Compound & Case & Functional & Remark & Result \\
\hline
six-coordinate site of α-AlF3(01-12) & reaction AlI3* → Al vacancy + AlI3(g) at a top Al atom (originally bonded to 6 F), 1.92 nm² cell & ωB97M-V//r2SCAN+rVV10 & not checked against measurements; a state may be metastable & ΔE_des of the etch product 2.82 eV \\
theta-alumina & complex of a Hf atom occupying an Al lattice site and a Mg atom occupying an Al lattice site, charge -1, spin 1/2, on the Al site with 6 O at a mean 1.93 Å and the Al site with 6 O at a mean 1.93 Å, about C1 symmetry, nucleus: Al with 6 O at 1.80 to 1.98 Å, 3.06 Å from the atom with the most spin & HSE06 & - & aluminum-27 nuclear quadrupole coupling eQV_zz/h -4.72 MHz; η 0.88; net unpaired spin inside the atomic Voronoi polyhedron 0.010 electrons; integrated s spin density inside the atomic PAW sphere 0.007 electrons; PAW-sphere p spin population of the atom 0.003 electrons; d-orbital spin population in the atom's PAW sphere 0.001 electrons \\
amorphous form of Ga2O3 & O atom (bonded to 2 Ga; 3.32 Å from the defect) at an O vacancy holding one H (charge +1; as H on metal; the missing O was bonded to 3 Ga; nearest metals Ga at 1.7 Å, Ga at 1.9 Å, Ga at 2.3 Å, Ga at 3.0 Å and Ga at 3.7 Å) & r²SCAN & not checked against measurements; a learned potential made the glass; without the cell's charged background, about 0.2 eV higher per unit of positive charge; with the core hole its sign may differ & initial-state ΔBE(O 1s) vs. the O mean in the defect-free film -0.51 eV; defect-induced initial-state shift in the O 1s binding energy of the same atom 0.23 eV \\
m-HfO2 (001) slab in vacuum (P21/c, 6 cation layers) & 2×1 cell, bare, doped with 2 Nd for Hf and 1 O vacancy per 53 Å² cell, dopants in the outermost cation layer & r2SCAN+rVV10 & not checked against measurements; includes a lasting rearrangement of the host; the k-mesh can miss a band edge; 4f levels left out & E_vac − E_VBM at the surface closest to the dopants 5.83 eV; IE (face away from the dopants) 7.39 eV; χ (dopant-side surface) 1.87 eV; electron affinity Eea of the film face away from the dopants 3.42 eV; theoretical band gap (counting any surface states) 3.97 eV \\
H2O* → OH* + H* on Ir(111) at a MeCp precoverage of 1.9 nm⁻² & 1.61 nm² cell & harmonic transition-state theory on r2SCAN+rVV10//rev-vdW-DF2 & the same calculation in rev-vdW-DF2 missed its lab check on clean surfaces' barriers; any barrier to entering the layer is left out & base-10 logarithm of the reaction probability per incident gas molecule at 300 °C, if not blocked by the layer -3.6 \\
CoSi(100) slab with one Rh atom substituted at the Co site 0.9 Å below its Co/Si-terminated surface & - & r2SCAN+rVV10 on rescaled rev-vdW-DF2 geometries & the same calculation in rev-vdW-DF2 missed its lab check on pure metals; the slab may have a lower magnetic state & E_segr from a like site at 4.3 Å depth to this site (negative if exothermic) -0.47 eV \\
adsorbate-free Ru(0001) & band of the Ru-O stretch of O bonded to C and Ru (2 modes per cell) at the reacting site before the step W(CO)5* → W(CO)4* + CO* (earlier: W(CO)6 dissociates at its bond to CO), 1.0 nm² cell & r2SCAN+rVV10 & such values missed their lab check in r2SCAN+rVV10 & intensity-weighted ⟨ν̃_harm⟩ 322 cm^-1 \\
gaseous SO & name: sulfur monoxide & G0W0@ωB97X-D3(BJ)//ωB97X-D3(BJ) & not checked against measurements & binding energy of occupied level 1 counted down from the HOMO, degenerate levels counted once 10.5 eV; binding energy of occupied level 2 counted down from the HOMO, degenerate levels counted once 13.9 eV; binding energy of occupied level 3 counted down from the HOMO, degenerate levels counted once 14.9 eV; binding energy of occupied level 4 counted down from the HOMO, degenerate levels counted once 15.8 eV; binding energy of occupied level 5 counted down from the HOMO, degenerate levels counted once 16.1 eV; binding energy of occupied level 6 counted down from the HOMO, degenerate levels counted once 20.2 eV \\
amorphous SiO2 with 1.4 free OH per nm² & etch step (*O)SiF3 + H2O(g) → *OH + SiF3(OH)(g) (H2O breaking the last Si-O back bond; once the site has reacted with 2 HF), at the Si that starts bonded to F at 1.56, F at 1.57, F at 1.58 and O at 1.59 Å, whose 1.59 Å bond breaks, 1.45 nm² cell & r2SCAN+rVV10 & one patch of a glass that a learned potential made; one site of one small amorphous model; the surface is metastable, as it has a lower form & zero-point energy term ΔZPE in the reaction barrier from the adsorbed state -0.14 eV; ZPE(TS) − ZPE(separated reactants) -0.01 eV; zero-point vibrational energy (ZPVE) correction to the pre-reaction adsorption energy 0.13 eV; zero-point correction ΔE_ZPE to the energy of reaction from isolated reactants to isolated products 0.03 eV \\
the gas-phase dissociative electron attachment e⁻ + CrOF4 → CrOF3⁻ + F & - & CCSD(T)//ωB97X-D3(BJ) & not checked against measurements; some of this molecule's thresholds have a large triples correction & thermochemical reaction threshold ΔE(0 K) -1.94 eV \\
baddeleyite-type hafnium oxide & complex of a S atom occupying an O lattice site and a vacant O site, charge +1, spin 1/2, on the O site with 3 Hf at a mean 2.08 Å and the O site with 3 Hf at a mean 2.08 Å, about C1 symmetry, nucleus: Hf with 6 O at 2.03 to 2.28 Å and 1 S at 2.50 Å, 5.95 Å from the atom with the most spin & PBEsol on HSE06 geometries & - & net unpaired spin inside the atomic Voronoi polyhedron 0.025 electrons \\
the reaction AlH3(N(CH3)3)* → AlH3* + N(CH3)3* on Al/Ru-terminated RuAl(110) & - & RPBE//rev-vdW-DF2 & it probably has a faster way to split & barrier height from the adsorbed reactant to the transition state 0.67 eV; saddle-point energy with respect to the gaseous reactant -2.06 eV \\